First-principles data

Q: What does r²SCAN give for the (10-11) surface of Nb2SnC MAX phase (space group P63/mmc) (ending in Nb over C)?
A: The work function φ is 3.6 eV.

Task: estimate the r²SCAN result for the (111) surface of VCoNiRh (space group Pmmm) (ending in VCoNiRh over VCoNiRh).
Answer: mean tensile surface stress (τ11 + τ22)/2 1.7 N/m